DFT results

crystal & space group & system & theory & remark & result & measured \\
\hline
wurtzite GaN & P6$_{3}$mc, #186 & under biaxial strain of +3% in the (11$\bar{2}$0) plane & GW (G0W0 from PBE) & - & calculated band gap 2.1 eV & unstrained GaN (2H, P63mc): band gap 3.39 eV (300 K) \\
AlB$_{3}$N$_{4}$ & Pmm2, #25 & external pressure of 8 GPa & GFN1-xTB (tight binding) & - & mean electron mass 0.92 m_e & - \\
GaY2BN4 & P3m1 & - & PET-OMAD-S (machine-learned potential) & - & volume 13 Å³/atom & - \\
MgO$_{2}$Sn & P4mm, #99 & external pressure of 2 GPa & PBE+D3(BJ) & - & calculated band gap 1.2 eV & - \\
3C-GaP & - & - & LAK & - & calculated smallest direct gap 2.584 eV & smallest direct gap 2.78 eV (298 K, at zone centre) \\
C$_{2}$Ge$_{2}$PbSi$_{3}$ & P3m1, #156 & external pressure of 4 GPa & GFN1-xTB (tight binding) & doubtful: the k-mesh, or the interpolation on it, may be too coarse & density of states within about 0.2 eV of the Fermi level 0.203 states/eV per atom & - \\
Ga2AsCl & Pmn21 & - & LDA & - & energy of formation -0.6 eV/atom & - \\
CGeSi$_{2}$ & I$\bar{4}$2d, #122 & +2% (001) biaxial strain, out-of-plane dimension fixed & LDA & - & lowest optical phonon at the zone centre (negative if imaginary) 156.4 cm⁻¹ & - \\
4H-Au & - & -0.75% uniaxial deformation along [0001] & RPBE & - & mean Fermi velocity 13.39 10⁵ m/s & - \\
KNbO$_{3}$ & Amm2, #38 & +1% uniaxial deformation along [100] & PET-OMAD-S+D3(BJ) (machine-learned potential) & - & energy relative to the unstrained cell 1.172 meV/atom; uniaxial stress, positive in tension 3.075 GPa & - \\
GaSnTe$_{2}$ & P4/mmm, #123 & - & PBEsol & - & density of states within about 0.2 eV of the Fermi level 0.513 states/eV per atom; mean Fermi velocity 5.926 10⁵ m/s & - \\
cubic CsCdCl3 & Pm-3m & - & PBE & - & lowest optical phonon at the zone centre (negative if imaginary) 47.62 cm⁻¹ & - \\
Mg$_{2}$O$_{6}$SiTi & R3, #146 & - & PBEsol & - & lowest optical phonon at the zone centre (negative if imaginary) 239.5 cm⁻¹ & - \\
Ga2PCl & R-3m & - & PET-OMAD-S (machine-learned potential) & - & elastic constant C11 83.93 GPa; elastic constant C12 45.64 GPa; elastic constant C13 38.26 GPa; elastic constant C33 86.43 GPa; elastic constant C44 -3.92 GPa & - \\
PbSiO4 & I-4m2 & - & PBEsol & - & density 6.791 g/cm³; mean distance to the nearest neighbour 1.850 Å; lattice constant a 3.816 Å; lattice constant c 10.05 Å; mean distance from the Pb site to its 6 nearest neighbours 2.126 Å & - \\
PbSe$_{2}$Ta & P$\bar{6}$m2, #187 & - & LDA & - & density of states within about 0.2 eV of the Fermi level 0.368 states/eV per atom; mean Fermi velocity 5.099 10⁵ m/s & - \\